DFT results

According to r2SCAN, a nickel dopant on a copper site in tetragonal spinel copper(II) chromite (site fraction 1/4) has a ⟨dNN⟩ (dopant site, 4-fold coordination) of 1.954 Å and a ΔV/V (per-atom volumes) of -0.195 %.
According to HSE06, ordered Mg₀.₄Cd₀.₆S₀.₆Se₀.₄(100) surface (Imm2, No. 44) (4.2 Å thin film) has a CBM depth below vacuum of 3.25 eV.
According to GFN1-xTB (tight binding), a platinum dopant on a silicon site in pyrite-type SiN₂ (site fraction 1/8) (remark: doubtful) has a calculated largest Eg near the Fermi energy of 3.704 eV.
At the r2SCAN level, ordered Cs₀.₅K₀.₅PtO₂(010) surface (Amm2, No. 38) (7.6 Å thin film) shows a vacuum work function of 3.66 eV.
According to r2SCAN+D3(BJ)-ATM+SOC, Hf₂TiMoN₂(010) surface (Amm2, No. 38) (11.2 Å thin film) has a D(E) averaged from about 0.2 eV below to about 0.2 eV above EF of 0.581 states/eV per atom.
At the HSE12s+SOC level, In₂AlSb₃(010) surface (Cm, No. 8) (5.8 Å thin film) (remark: doubtful: it includes the strain energy of another functional's geometry) shows a surface formation energy of 0.19 J m-2.
According to MACE-MPA-0 (machine-learned potential), a neutral Si vacancy (site 1 of 3) in NbTi5Si6 (Immm) (24-atom cell, from the pure elements) has an energy of formation of 1.80 eV.
According to r2SCAN, PbNbF6 (Fm-3m) (remark: doubtful: a missing or small moment may come from starting with too little spin, or none) has a D(E) averaged from about 0.2 eV below to about 0.2 eV above EF of 1.894 states/eV per atom.